Simulation summary

| formula | symmetry | system | functional | remark | engineering shear strain at peak shear stress [%] |
|---|---|---|---|---|---|
| SiC | F-43m | sheared along [1-10] on (110), cell otherwise free to relax | r²SCAN | not checked against measurements; another distortion may set in much earlier | 49 |